First-principles data

Calculations on ordered Hg₀.₅Zn₀.₅S₀.₅Se₀.₅ (R3m, #160) with MACE-MPA-0 (machine-learned potential) yield a formation enthalpy of -0.45 eV/atom.

With DFT-PBEsol, we obtain for a neutral missing Hf atom in ordered Hf₀.₅Ti₀.₅O₂ (C2/m, #12) (36-atom supercell, referenced to the pure elements) (remark: doubtful) a ΔE_f of 15.53 eV.

Calculations on Ga substituting for Si (site 2 of 6) in Si6C5Ge (Cm) (8.33% Ga) with DFT-r2SCAN yield a D(E) averaged from about 0.4 eV below to about 0.4 eV above E_F of 0.040 states/eV per atom.

With PBE+D4, we obtain for beta-InSe a mean atomic volume of 29.7 A^3/atom.

With DFT-PBE, we obtain for a (0 1 0) slab of YAl₃N₄ (Cm, #8) (slab thickness = 4.9 Å) an E_vac − E_VBM of 4.33 eV.

Calculations on the (110) surface of CsKF2 (P4/mmm) (8.6 Å film) with PET-MAD-S 1.6+D3(BJ) (machine-learned potential) yield a surface energy σ of 0.17 J m-2.

With DFT-PBE, we obtain for a (0 0 1) slab of ZrGe₂ (Cmcm, #63) (slab thickness = 9.4 Å) (remark: doubtful: it includes the strain energy of another functional's geometry) a surface energy σ of 1.15 J m-2.

With PBEsol0, we obtain for In4PAs2Sb (Pmm2) (remark: doubtful: the step to a band edge, which was taken from another method's bands, may not hold here) a calculated largest eigenvalue gap in the neighborhood of the Fermi level of 0.578 eV and a calculated occupied-unoccupied gap of 0.578 eV.

Calculations on GeBiSbSe₄ (R3m, #160) with r²SCAN+rVV10 (remark: doubtful: it includes the strain energy of another functional's geometry) yield a formation enthalpy of -0.28 eV/atom.

With PBE+D3(BJ), we obtain for Cd₆S₅Te (P3m1, #156) a formation enthalpy of -0.61 eV/atom.

With DFT-PBE, we obtain for neutral H at an interstitial site in CaF₂ (I4/mmm, #139) (+1.5% biaxial (001) strain, 24-atom supercell, Ca-rich conditions) (remark: doubtful: it includes the strain energy of another functional's geometry) a ΔE_f of 2.47 eV.

Calculations on a (1 1 0) slab of CsCl-type IrAl (slab thickness = 4.2 Å) with MACE-MPA-0 (machine-learned potential) yield a surface energy σ of 2.13 J m-2.

With WC, we obtain for a (0001) slab of hcp Pb (slab thickness = 8.8 Å) a work function of 3.89 eV. When Pb (Fm-3m) is measured, the work function is 4.2 eV.

Calculations on Ag₆LiInS₄ (I222, #23) with DFT-PBEsol yield a mean atomic volume of 22.6 A^3/atom.

Calculations on HfAl (P4/mmm, #123) with DFT-r2SCAN yield an a of 2.991 Å and a unit cell dimension c of 4.142 Å.

With DFT-PBE, we obtain for a (1 0 0) slab of Cu₂As (P4/nmm, #129) (slab thickness = 9.4 Å) a work function of 4.80 eV.

Calculations on a neutral missing Zr atom (site 2 of 2) in ordered Hf₀.₂₅Zr₀.₇₅O₂ (Amm2, #38) (supercell size: 24 atoms) with DFT-PBEsol yield a maximum local spin moment of 0.622 μ_B.

Calculations on SnPbGe₂ (Pmm2, #25) with DFT-PBEsol yield an a of 4.287 Å, a unit-cell parameter b of 4.414 Å and a unit cell dimension c of 6.353 Å.

With revPBE, we obtain for a sheet of TaMoS4 (Cm) (1 layer) (remark: doubtful: it includes the strain energy of another functional's geometry) a formation enthalpy of -0.90 eV/atom.

Calculations on ordered Mg₀.₅Cd₀.₅Se (Pmn2₁, #31) with DFT-PBEsol yield an a of 4.260 Å, a unit-cell parameter b of 8.487 Å, a unit cell dimension c of 6.008 Å, a calculated density of 4.505 g/cm3, a mean distance to the closest neighbouring atom of 2.585 Å and a shortest interatomic distance of 2.568 Å.

Calculations on Fe₂Co₃Ni₃ (P-4m2, #115) with LDA (VWN) yield a D(E) averaged from about 0.4 eV below to about 0.4 eV above E_F of 0.980 states/eV per atom, a spin polarisation near the Fermi level of -44.13 % and a maximum local spin moment of 2.710 μ_B.

Calculations on CaMg₉Co₂ (P6/mmm, #191) with DFT (LDA) yield a calculated band-gap energy of 0.00 eV.

Calculations on a neutral missing S atom (site 1 of 6) in MgCd₃Zn₂S₆ (P3m1, #156) (36-atom supercell, referenced to the pure elements) with MACE-MPA-0+D3(BJ) (machine-learned potential) yield a ΔE_f of 3.43 eV.

Calculations on a neutral missing Si atom (site 7 of 9) in ordered Ge₀.₁Si₀.₉ (Cm, #8) (supercell size: 30 atoms, chemical potential limit: Si-rich) with r²SCAN+rVV10 (remark: doubtful: it includes the strain energy of another functional's geometry) yield a ΔE_f of 4.09 eV.

With PET-OMat-S (machine-learned potential), we obtain for Nb₅VN₃ (Cm, #8) a bulk modulus B of 237 GPa.

With revPBE, we obtain for a (1 0 0) slab of TiTaSiGe (Pmn2₁, #31) (slab thickness = 7.0 Å) a D(E) averaged from about 0.2 eV below to about 0.2 eV above E_F of 0.783 states/eV per atom.

Calculations on a neutral missing Sb atom (next to 2 S and 4 Te) in Sb₆STe₈ (P-1, #2) (30-atom supercell, referenced to the pure elements) with PBE+D3(BJ) (remark: doubtful) yield a ΔE_f of 1.60 eV.

Calculations on orthorhombic GeSe with rev-vdW-DF2 yield a formation enthalpy of -0.25 eV/atom. In experiments on it, the formation enthalpy is -50.3 kJ/mol (298.15 K).

Calculations on ordered Si₀.₇₅Ge₀.₂₅O₂ (C2, #5) with DFT-PBEsol (remark: doubtful: it includes the strain energy of another functional's geometry) yield a mixing enthalpy with respect to P41212 GeO₂ and P41212 SiO₂ of 7.639 meV atom⁻¹.

With PET-OMAD-S+D3(BJ) (machine-learned potential), we obtain for a neutral missing S atom (site 1 of 4) in ordered SbSBr₀.₂₅I₀.₇₅ (Pm, #6) (24-atom supercell, referenced to the pure elements) a ΔE_f of 1.81 eV.

With DFT-PBE, we obtain for Hg2Zn3Te2SSe2 (Cm) a mixing enthalpy with respect to R3m Hg₂Zn₃S₃Se₂ and R3m Hg₂Zn₃Te₃Se₂ of 14.51 meV atom⁻¹.

With DFT-r2SCAN, we obtain for a (1 0 0) slab of Cu2Sb-type MnAlGe (P4/nmm, #129) (slab thickness = 5.8 Å) (remark: doubtful: it includes the strain energy of another functional's geometry) a surface energy σ of 1.42 J m-2.